DFT results

According to r2SCAN, Na<sub>3</sub>FeSe<sub>3</sub> (P2<sub>1</sub>/c, #14) has an elastic constant C<sub>46</sub> of -3.2 GPa.
At the r2SCAN level, Hf<sub>3</sub>Ir<sub>5</sub>B<sub>2</sub> (P4/mbm, #127) shows a G of 140 GPa, a Young's modulus of 358 GPa, a Poisson ratio of 0.28, a volumetric mass density of 17.5 g/cm³, a bulk modulus of 272 GPa and an A^U of 0.05.
At the r²SCAN+rVV10 level, Zn2InBi2 (I4/mmm) (remark: metallic, and in good metals electrons carry most of the heat) shows a Pugh's ductility index (B/G) of 3.65, a longitudinal speed of sound of 2.43 km s⁻¹, a transverse speed of sound of 1.09 km s⁻¹, a Debye-averaged speed of sound of 1.23 km s⁻¹, a T<sub>D</sub> of 124 K and a κ<sub>min</sub> of 0.29 W/m·K.
According to HSE06, CaNd<sub>2</sub>S<sub>2</sub>F<sub>4</sub> (I4/mmm, #139) (remark: 4f levels left out) has a calculated E<sub>g</sub>^dir of 2.53 eV.
According to r2SCAN, V<sub>4</sub>ZnGeN<sub>2</sub> (P-6m2, #187) has a Zn-site V<sub>zz</sub> of -9.07 ×10²¹ V/m², an EFG asymmetry parameter η at the Zn site of 0.00, an absolute value of the nuclear quadrupole coupling constant of zinc of 26.8 MHz, a max. NQR freq. (Zn) of 8.03 MHz, a Ge-site V<sub>zz</sub> of -18.6 ×10²¹ V/m² and an EFG asymmetry parameter η at the Ge site of 0.00.
According to r2SCAN, Sr<sub>2</sub>Au<sub>3</sub>InGe<sub>4</sub> (P-4m2, #115) has a ρ × λ (worst axis) of 38.6 ×10⁻¹⁶ Ω m².
According to r2SCAN, K<sub>3</sub>NaCr<sub>2</sub>O<sub>8</sub> (P-3m1, #164) has a G of 19.8 GPa, a Young's modulus of 49.8 GPa, a Poisson ratio of 0.26, a volumetric mass density of 2.82 g/cm³, a bulk modulus of 34.6 GPa and an A^U of 0.64. Experimentally, it has a density of 2.767 g/cm³ (hexagonal).
At the r²SCAN+rVV10 level, ordered TlBr<sub>0.5</sub>Cl<sub>0.5</sub> (Fm-3m, #225) shows an energy separation between the two highest valence bands of 1.08 eV.